Simulation summary

crystal, space group, case, functional, remark, result
cobalt platinum nickel silicide (CoPtNi2Si5), No. 156, "(11-20) face, 3.7 Å film", DFT-PBEsol, -, theoretical band gap 0.00 eV
Mg-Pt-Au compound Mg7Pt2Au2, No. 44, -, DFT (LDA), doubtful: it includes the strain energy of another functional's geometry, E_form -0.62 eV per atom
TiSe, -, "(11-20) film, about 8 Å thick", HISS, -, theoretical band gap 0.00 eV
In2TeSe, No. 8, "two-dimensional crystal, 2 layers", HISS, -, theoretical band gap 1.93 eV